DFT results

TiNb3C2N2 [I4/mmm, No. 139], hafnium dopant on a niobium site (Hf(Nb)) (next to 2 C and 4 N), 1 in 12 by MS0 => mean density of states in a window of roughly ±0.4 eV centred on EF 0.383 states/eV per atom
Ca2TiPt3Si4 [P-4m2, No. 115] by DFT-HSE06 => mean density of states in a window of roughly ±0.4 eV centred on EF 0.363 states/eV per atom
HfZrTiTe6 [P3m1, No. 156] by r2SCAN+SOC => mean density of states in a window of roughly ±0.4 eV centred on EF 0.345 states/eV per atom
PdSe2 [Pa-3] by TASK => mean density of states in a window of roughly ±0.4 eV centred on EF 0.529 states/eV per atom